* Mn2Pd3Ag3 in I4mm: SevenNet-l3i5 (machine-learned potential) GH 34.96 GPa, Young's modulus (Voigt–Reuss–Hill average) 94.69 GPa, elastic stiffness coefficient c11 134.8 GPa, elastic stiffness coefficient c12 99.06 GPa, elastic stiffness coefficient c13 91.89 GPa, elastic stiffness coefficient c33 140.0 GPa
* B2 MnNi in Pm-3m: PBEsol (remark: doubtful) GH 49.99 GPa, Young's modulus (Voigt–Reuss–Hill average) 137.2 GPa, elastic stiffness coefficient c11 193.5 GPa, Hill-averaged Poisson ratio 0.372
* NiCu2Ag in P4/mmm: PET-OMat-S (machine-learned potential) GH 47.22 GPa, Young's modulus (Voigt–Reuss–Hill average) 127.5 GPa, elastic stiffness coefficient c11 177.2 GPa, elastic stiffness coefficient c12 119.4 GPa, elastic stiffness coefficient c13 129.0 GPa, elastic stiffness coefficient c33 168.4 GPa
* YLuO3 in P3m1: MACE-MPA-0 (machine-learned potential) GH 49.01 GPa, Young's modulus (Voigt–Reuss–Hill average) 133.0 GPa, elastic stiffness coefficient c11 263.8 GPa, elastic stiffness coefficient c12 148.3 GPa, elastic stiffness coefficient c13 104.1 GPa, elastic stiffness coefficient c33 191.9 GPa
* niobium in Im-3m: GFN1-xTB (tight binding) GH 35.59 GPa, Young's modulus (Voigt–Reuss–Hill average) 95.47 GPa, elastic stiffness coefficient c11 141.5 GPa, elastic stiffness coefficient c12 79.49 GPa, elastic stiffness coefficient c44 39.03 GPa, Hill-averaged Poisson ratio 0.341 [experiment: shear modulus 37.5 GPa (bcc, polycrystal, 298 K, commercial purity), Young's modulus 103 GPa, C11 246 GPa (cubic, single crystal, 298 K), C12 134 GPa, C44 28.5 GPa (300 K), Poisson's ratio 0.4 (bcc, 298 K)]
* Zn4SnSiO8 in F-43m: rigid-ion Morse (force field) GH 51.71 GPa, Young's modulus (Voigt–Reuss–Hill average) 139.5 GPa, elastic stiffness coefficient c11 188.7 GPa, elastic stiffness coefficient c12 136.9 GPa, elastic stiffness coefficient c44 81.91 GPa, Hill-averaged Poisson ratio 0.349
* Cu2InScO4 in P-3m1: PBEsol GH 41.86 GPa, Young's modulus (Voigt–Reuss–Hill average) 114.3 GPa, elastic stiffness coefficient c11 196.8 GPa, elastic stiffness coefficient c12 75.40 GPa, elastic stiffness coefficient c13 109.5 GPa
* In2Al2P3Sb in Cmm2: PET-OMAD-S (machine-learned potential) GH 30.32 GPa, Young's modulus (Voigt–Reuss–Hill average) 78.67 GPa, Hill-averaged Poisson ratio 0.297, Vickers hardness HV from an empirical formula 4.578 GPa, longitudinal wave velocity of the polycrystalline aggregate 5.016 km s⁻¹, polycrystalline transverse sound velocity 2.694 km s⁻¹
* SiGe in Pmm2: r2SCAN GH 62.87 GPa, Young's modulus (Voigt–Reuss–Hill average) 151.0 GPa, Hill-averaged Poisson ratio 0.201, Vickers hardness HV from an empirical formula 9.493 GPa, longitudinal wave velocity of the polycrystalline aggregate 6.549 km s⁻¹
* W4S2Se3Te3 in P3m1: rVV10 GH 31.46 GPa, Young's modulus (Voigt–Reuss–Hill average) 77.55 GPa, elastic stiffness coefficient c11 155.2 GPa, elastic stiffness coefficient c12 37.86 GPa, elastic stiffness coefficient c13 13.59 GPa, elastic stiffness coefficient c33 55.59 GPa
* GaAlP2 in P-4m2: PBEsol GH 49.27 GPa, Young's modulus (Voigt–Reuss–Hill average) 124.1 GPa, elastic stiffness coefficient c11 161.2 GPa, elastic stiffness coefficient c12 33.42 GPa, elastic stiffness coefficient c13 63.23 GPa
* Al3As2Sb in P3m1: SevenNet-l3i5 (machine-learned potential) GH 26.66 GPa, Young's modulus (Voigt–Reuss–Hill average) 69.37 GPa, elastic stiffness coefficient c11 95.60 GPa, elastic stiffness coefficient c12 37.94 GPa, elastic stiffness coefficient c13 38.15 GPa, elastic stiffness coefficient c33 103.7 GPa
* CsBaSb4 in Pm: PET-OMat-S (machine-learned potential) GH 9.78 GPa, Young's modulus (Voigt–Reuss–Hill average) 24.94 GPa, Hill-averaged Poisson ratio 0.275, longitudinal wave velocity of the polycrystalline aggregate 2.496 km s⁻¹, polycrystalline transverse sound velocity 1.391 km s⁻¹, θD from elastic constants 133.2 K
* sulfur in P3_121: PET-MAD-S 1.6+D3(BJ) (machine-learned potential) GH 7.15 GPa, Young's modulus (Voigt–Reuss–Hill average) 18.38 GPa, elastic stiffness coefficient c11 12.90 GPa, elastic stiffness coefficient c12 4.81 GPa, elastic stiffness coefficient c13 9.32 GPa, elastic stiffness coefficient c33 105.3 GPa [experiment: S (Fddd): Young's modulus 19.4 GPa; S (orthorhombic, Fddd): shear modulus 5.3 GPa (single crystal, 298 K, isotropic average)]
* GeTeO4 in Cmmm: PET-OMat-S (machine-learned potential) GH 74.17 GPa, Young's modulus (Voigt–Reuss–Hill average) 193.0 GPa, Hill-averaged Poisson ratio 0.301, longitudinal wave velocity of the polycrystalline aggregate 6.618 km s⁻¹, polycrystalline transverse sound velocity 3.530 km s⁻¹, θD from elastic constants 508.8 K
* Mn2Co2N in Cmmm: PET-OMat-S (machine-learned potential) GH 90.05 GPa, Young's modulus (Voigt–Reuss–Hill average) 228.4 GPa
* FeSi-type ruthenium monosilicide in P2_13: PBE GH 99.38 GPa, Young's modulus (Voigt–Reuss–Hill average) 256.8 GPa, elastic stiffness coefficient c11 291.7 GPa, elastic stiffness coefficient c12 163.0 GPa, elastic stiffness coefficient c44 132.9 GPa
* Cu5Cl3Br2 in Immm: GFN1-xTB (tight binding) GH 23.54 GPa, Young's modulus (Voigt–Reuss–Hill average) 64.08 GPa, Hill-averaged Poisson ratio 0.361, longitudinal wave velocity of the polycrystalline aggregate 4.482 km s⁻¹, polycrystalline transverse sound velocity 2.089 km s⁻¹
* Ca3SnO in Pm-3m, on the lattice of Sr3SnO: optB86b-vdW GH 29.34 GPa, Young's modulus (Voigt–Reuss–Hill average) 61.34 GPa, elastic stiffness coefficient c11 51.05 GPa, elastic stiffness coefficient c12 8.21 GPa, elastic stiffness coefficient c44 36.22 GPa
* Sc2GaAlO6 in R3: SevenNet-l3i5 (machine-learned potential) GH 85.18 GPa, Young's modulus (Voigt–Reuss–Hill average) 222.1 GPa, elastic stiffness coefficient c11 333.1 GPa, elastic stiffness coefficient c12 151.5 GPa, elastic stiffness coefficient c13 115.8 GPa, elastic stiffness coefficient c33 277.2 GPa
* MgZr2N3Cl in P4/mmm: r2SCAN GH 68.00 GPa, Young's modulus (Voigt–Reuss–Hill average) 179.3 GPa, elastic stiffness coefficient c11 385.0 GPa, elastic stiffness coefficient c12 72.80 GPa, elastic stiffness coefficient c13 52.80 GPa, elastic stiffness coefficient c33 359.1 GPa
* GeSi3 in P-4m2: GFN1-xTB (tight binding) GH 42.76 GPa, Young's modulus (Voigt–Reuss–Hill average) 109.1 GPa, elastic stiffness coefficient c11 144.2 GPa, elastic stiffness coefficient c12 38.38 GPa, elastic stiffness coefficient c13 60.13 GPa, elastic stiffness coefficient c33 123.2 GPa
* Fe3Co7 in Amm2: EAM (force field) GH 50.88 GPa, Young's modulus (Voigt–Reuss–Hill average) 138.8 GPa
* AgCd2CCl in P4/mmm: MACE-MPA-0 (machine-learned potential) GH 22.60 GPa, Young's modulus (Voigt–Reuss–Hill average) 60.97 GPa, elastic stiffness coefficient c11 103.9 GPa, elastic stiffness coefficient c12 45.70 GPa, elastic stiffness coefficient c13 46.91 GPa, elastic stiffness coefficient c33 119.1 GPa
* CsKAgInCl6 in P4/nmm: PET-OMat-S (machine-learned potential) GH 7.00 GPa, Young's modulus (Voigt–Reuss–Hill average) 18.73 GPa, maximum zone-centre phonon frequency ω_max of the modelled cell 292.0 cm-1, energy relative to the ordered F-43m structure 34.04 meV per atom, Hill-averaged Poisson ratio 0.337, longitudinal wave velocity of the polycrystalline aggregate 2.938 km s⁻¹
* K3SbTe4 in I-43m: PBEsol GH 4.04 GPa, Young's modulus (Voigt–Reuss–Hill average) 10.99 GPa, elastic stiffness coefficient c11 24.58 GPa, elastic stiffness coefficient c12 7.43 GPa, elastic stiffness coefficient c44 2.31 GPa
* CdTiO3 in R3c: r2SCAN GH 67.40 GPa, Young's modulus (Voigt–Reuss–Hill average) 175.9 GPa, elastic stiffness coefficient c11 309.1 GPa, elastic stiffness coefficient c12 147.6 GPa, elastic stiffness coefficient c13 84.33 GPa [experiment: CdTiO3 (perovskite, Pnma): shear modulus 98 GPa (isotropic aggregate value)]
* Ga4PSb3 in Pmm2: r2SCAN GH 38.76 GPa, Young's modulus (Voigt–Reuss–Hill average) 95.62 GPa, Hill-averaged Poisson ratio 0.233, Vickers hardness HV from an empirical formula 5.853 GPa, longitudinal wave velocity of the polycrystalline aggregate 4.588 km s⁻¹
* Hf3InN4 in Pm-3m: r2SCAN GH 126.8 GPa, Young's modulus (Voigt–Reuss–Hill average) 323.8 GPa, elastic stiffness coefficient c11 482.5 GPa, elastic stiffness coefficient c12 121.1 GPa, elastic stiffness coefficient c44 99.72 GPa, Hill-averaged Poisson ratio 0.277
* K2MnCoF6 in P4/mmm: PET-OMat-S (machine-learned potential) (remark: not the ground state) GH 30.79 GPa, Young's modulus (Voigt–Reuss–Hill average) 79.76 GPa, elastic stiffness coefficient c11 115.4 GPa, elastic stiffness coefficient c12 39.73 GPa, elastic stiffness coefficient c13 39.17 GPa, elastic stiffness coefficient c33 116.7 GPa
* In3AlP2As2 in R3m: PBE GH 31.06 GPa, Young's modulus (Voigt–Reuss–Hill average) 79.04 GPa, elastic stiffness coefficient c11 105.3 GPa, elastic stiffness coefficient c12 37.21 GPa, elastic stiffness coefficient c13 30.62 GPa
* CaZn2Ga2 in P4/nmm: PET-OMAD-S (machine-learned potential) GH 30.88 GPa, Young's modulus (Voigt–Reuss–Hill average) 79.07 GPa, elastic stiffness coefficient c11 91.27 GPa, elastic stiffness coefficient c12 31.73 GPa, elastic stiffness coefficient c13 50.20 GPa, elastic stiffness coefficient c33 98.38 GPa